First-principles data

[r2SCAN+D4] Ge2SiAs3 (C2/m): bulk modulus = 31 GPa
[r2SCAN+U] orthorhombic perovskite CaCrO3: energy above competing phases = 47 meV/atom
[r2SCAN+rVV10] GeAsSe(001) slab (Pnna): surface energy = 0.15 J/m2
[r2SCAN with independent particles and HSE06's gap, at 532 nm] cubic spinel ZnIn2O4, gap: HSE06, wavelength: 532, thickness: 500: refractive index at 532 nm, if that lies below the direct gap = 2.04, birefringence at 532 nm, if that lies below the direct gap = 0.000
[r2SCAN+U] AgRu2V3O12 (P-1): largest atomic moment = 0.98 μB, magnetisation = 0.00 T, lead of parallel spins over the best other order = -19 meV per magnetic atom
[HSE06] Rb2As3 (Fmmm): electronic permittivity = 4.90, lowest optical vibration at Γ = 20 cm⁻¹, highest vibration at Γ, with the longitudinal shift = 295 cm⁻¹
[r2SCANh] SrIn2Se4 (Fddd): formation energy = -1.26 eV/atom
[r2SCAN] Ag6(PF6)F6 (R-3): density = 5.17 g/cm³, energy above competing phases = 36 meV/atom, cohesive energy = 3.32 eV/atom, states at Fermi level = 0.37 per eV per atom